1. beta-TeO2 (#61): a calculation of effective masses (r2SCAN on HSE06's structure, without spin-orbit coupling) splitting between the spin-up and spin-down valence band maxima 0.00 eV
2. spinel CdAl2O4 (#227): a calculation of effective masses (r2SCAN on HSE06's structure, without spin-orbit coupling) splitting between the spin-up and spin-down valence band maxima 0.00 eV
3. Ba2PbWO6 (#148): a calculation of effective masses (r2SCAN on HSE06's structure, without spin-orbit coupling) splitting between the spin-up and spin-down valence band maxima 0.00 eV
4. RbYO2 (P63/mmc): a calculation of effective masses (r2SCAN on HSE06's structure, without spin-orbit coupling) splitting between the spin-up and spin-down valence band maxima 0.00 eV
5. K2RhInH6 (#225): a calculation of effective masses (r2SCAN on HSE06's structure, without spin-orbit coupling) splitting between the spin-up and spin-down valence band maxima 0.00 eV, average effective mass of the heavier carrier (r2SCAN) 0.28 m0
6. Ba2SeS (#166): a calculation of effective masses (r2SCAN on HSE06's structure, without spin-orbit coupling) splitting between the spin-up and spin-down valence band maxima 0.00 eV
7. KSbO2 (#15): a calculation of effective masses (r2SCAN on HSE06's structure, without spin-orbit coupling) splitting between the spin-up and spin-down valence band maxima 0.00 eV
8. BaSrO2 (#166): a calculation of effective masses (r2SCAN on HSE06's structure, without spin-orbit coupling) splitting between the spin-up and spin-down valence band maxima 0.00 eV
9. Ba2BiTaO6 (R-3): a calculation of effective masses (r2SCAN on HSE06's structure, without spin-orbit coupling) splitting between the spin-up and spin-down valence band maxima 0.00 eV
10. CuGe2P3 (#9): a calculation of effective masses (r2SCAN on HSE06's structure, without spin-orbit coupling) splitting between the spin-up and spin-down valence band maxima 0.00 eV, average effective mass of the heavier carrier (r2SCAN) 0.26 m0
11. AlSn2TaO6 (#163): a calculation of effective masses (r2SCAN on HSE06's structure, without spin-orbit coupling) splitting between the spin-up and spin-down valence band maxima 0.00 eV
12. NaLaO2 (#141): a calculation of effective masses (r2SCAN on HSE06's structure, without spin-orbit coupling) splitting between the spin-up and spin-down valence band maxima 0.00 eV
13. YHfTaO6 (#14): a calculation of effective masses (r2SCAN on HSE06's structure, without spin-orbit coupling) splitting between the spin-up and spin-down valence band maxima 0.00 eV
14. Y2Bi4O9 (#21): a calculation of effective masses (r2SCAN on HSE06's structure, without spin-orbit coupling) splitting between the spin-up and spin-down valence band maxima 0.00 eV
15. Ra2LuSbO6 (#225): a calculation of effective masses (r2SCAN on HSE06's structure, without spin-orbit coupling) splitting between the spin-up and spin-down valence band maxima 0.00 eV
16. Ga2PSCl (#156): r2SCAN+D4 splitting between the spin-up and spin-down valence band maxima 0.00 eV